DFT results

Task: estimate the r²SCAN result for Nb₂Ba₂O₅ (space group P4/mmm, No. 123).
Answer: least plasma energy over polarisations 2.91 eV, ratio of the second-greatest to the greatest of the three principal plasma energies 1, share of sunlight that a flat surface absorbs 44 %, transmittance of daylight through a film 10 nm thick 66 %, plasmonic quality −ε1/ε2 at 633 nm 0.50 and reflectance at 633 nm 55 %

Task: estimate the r²SCAN result for Al₁₁Cu₅Li₁₆ (space group P4̄m2, No. 115).
Answer: least plasma energy over polarisations 5.29 eV, ratio of the second-greatest to the greatest of the three principal plasma energies 1, share of sunlight that a flat surface absorbs 29 %, transmittance of daylight through a film 10 nm thick 64 %, plasmonic quality −ε1/ε2 at 633 nm 1.94 and reflectance at 633 nm 70 %

Task: estimate the r²SCAN+rVV10 result for Al₃Zr₃C₅ (space group P6₃/mmc, No. 194).
Answer: least plasma energy over polarisations 0.54 eV, ratio of the second-greatest to the greatest of the three principal plasma energies 1, share of sunlight that a flat surface absorbs 59 %, transmittance of daylight through a film 10 nm thick 55 %, plasmonic quality −ε1/ε2 at 633 nm 0.00 and reflectance at 633 nm 32 %

Task: estimate the r²SCAN+D4 result for Y3N2F2 (space group R-3m).
Answer: least plasma energy over polarisations 0.45 eV, ratio of the second-greatest to the greatest of the three principal plasma energies 1 and share of sunlight that a flat surface absorbs 52 %

Q: What does GGA-PBEsol give for In₈GeO₈ (space group Fm3̄m, No. 225) (wavelength: 633, thickness: 10)?
A: The least plasma energy over polarisations is 2.56 eV, the ratio of the second-greatest to the greatest of the three principal plasma energies is 1, the reflectance at 633 nm is 29 %, the plasmonic quality −ε1/ε2 at 633 nm is 0.00, the lightness L* is 55 and the redness a* is 24.

Q: What does r²SCAN give for Rb5Ge2H4 (space group P-1)?
A: The least plasma energy over polarisations is 0.98 eV, the ratio of the second-greatest to the greatest of the three principal plasma energies is 0.89, the share of sunlight that a flat surface absorbs is 58 %, the transmittance of daylight through a film 200 nm thick is 13 %, the plasmonic quality −ε1/ε2 at 555 nm is 0.00 and the reflectance at 555 nm is 6 %.

Q: What does r²SCAN give for Sc₁₇CO₆N₁₀ (space group C2/m, No. 12)?
A: The least plasma energy over polarisations is 3.04 eV, the ratio of the second-greatest to the greatest of the three principal plasma energies is 0.73, the share of sunlight that a flat surface absorbs is 49 %, the transmittance of daylight through a film 200 nm thick is 10 %, the plasmonic quality −ε1/ε2 at 555 nm is 0.00 and the reflectance at 555 nm is 7 %.

Task: estimate the r²SCAN+rVV10 result for Cu₃K₂Se₃ (space group Cmc2₁, No. 36).
Answer: least plasma energy over polarisations 0.08 eV, ratio of the second-greatest to the greatest of the three principal plasma energies 0.78, share of sunlight that a flat surface absorbs 67 %, transmittance of daylight through a film 10 nm thick 96 %, plasmonic quality −ε1/ε2 at 633 nm 0.00 and reflectance at 633 nm 4 %

Task: estimate the r²SCAN result for Y2HfN3 (space group Immm).
Answer: least plasma energy over polarisations 5.13 eV, ratio of the second-greatest to the greatest of the three principal plasma energies 0.96, share of sunlight that a flat surface absorbs 41 %, transmittance of daylight through a film 10 nm thick 94 %, plasmonic quality −ε1/ε2 at 633 nm 1.66 and reflectance at 633 nm 58 %

Q: What does r²SCAN give for Ni₇Sr₈H₂₄ (space group Pm3̄m, No. 221)?
A: The least plasma energy over polarisations is 3.47 eV, the ratio of the second-greatest to the greatest of the three principal plasma energies is 1, the share of sunlight that a flat surface absorbs is 49 %, the transmittance of daylight through a film 200 nm thick is 3 %, the plasmonic quality −ε1/ε2 at 555 nm is 0.00 and the reflectance at 555 nm is 11 %.

Q: What does r²SCAN+rVV10 give for Sc₃As₂S (space group Immm, No. 71)?
A: The least plasma energy over polarisations is 4.22 eV, the ratio of the second-greatest to the greatest of the three principal plasma energies is 0.97, the share of sunlight that a flat surface absorbs is 60 %, the transmittance of daylight through a film 10 nm thick is 43 %, the plasmonic quality −ε1/ε2 at 633 nm is 0.00 and the reflectance at 633 nm is 32 %.

Q: What does r²SCAN give for BaSeF (space group C2/m)?
A: The least plasma energy over polarisations is 0.01 eV, the ratio of the second-greatest to the greatest of the three principal plasma energies is 0.93, the share of sunlight that a flat surface absorbs is 56 %, the transmittance of daylight through a film 10 nm thick is 97 %, the plasmonic quality −ε1/ε2 at 633 nm is 0.00 and the reflectance at 633 nm is 53 %.

Q: What does r²SCAN+rVV10 give for Nb₃Hg₂Sr₂O₁₀ (space group I4/mmm, No. 139)?
A: The least plasma energy over polarisations is 0.08 eV, the ratio of the second-greatest to the greatest of the three principal plasma energies is 1, the share of sunlight that a flat surface absorbs is 68 %, the transmittance of daylight through a film 10 nm thick is 88 %, the plasmonic quality −ε1/ε2 at 633 nm is 0.00 and the reflectance at 633 nm is 10 %.

Task: estimate the r²SCAN result for Li5Sn2Bi (space group P4/nmm) (wavelength: 1550, thickness: 10).
Answer: least plasma energy over polarisations 1.25 eV, ratio of the second-greatest to the greatest of the three principal plasma energies 1, reflectance at 1550 nm 74 %, plasmonic quality −ε1/ε2 at 1550 nm 0.94, lightness L* 82 and redness a* 1

Q: What does GGA-PBEsol give for InPtLi₂ (space group F4̄3m, No. 216) (wavelength: 633, thickness: 10)?
A: The least plasma energy over polarisations is 7.10 eV, the ratio of the second-greatest to the greatest of the three principal plasma energies is 1, the reflectance at 633 nm is 80 %, the plasmonic quality −ε1/ε2 at 633 nm is 2.05, the lightness L* is 88 and the redness a* is 0.00.

Q: What does GGA-PBEsol give for Li₅Ge₄ (space group Amm2, No. 38) (wavelength: 633, thickness: 10)?
A: The least plasma energy over polarisations is 3.20 eV, the ratio of the second-greatest to the greatest of the three principal plasma energies is 0.99, the reflectance at 633 nm is 72 %, the plasmonic quality −ε1/ε2 at 633 nm is 2.00, the lightness L* is 89 and the redness a* is -1.